NiSO4(111) surface (space group Cmcm, orthorhombic) by r2SCAN+U → surface energy per unit area 0.71 J/m^2